{"formula": "Cd2SiS4", "sg": "Fd-3m", "xc": "G0W0 with spin-orbit coupling", "calculated electronic band gap [eV]": 1.74}
{"formula": "Cs2InRhTe2Se2", "sg": "P-3m1", "xc": "HSE06", "calculated electronic band gap [eV]": 1.08}
{"formula": "BaMn2Co4As4", "sg": "I4/mmm", "xc": "r2SCAN", "calculated electronic band gap [eV]": 0.00}
{"formula": "Ta2VO3(AsO4)3", "sg": "P-1", "xc": "HSE06", "calculated electronic band gap [eV]": 3.48}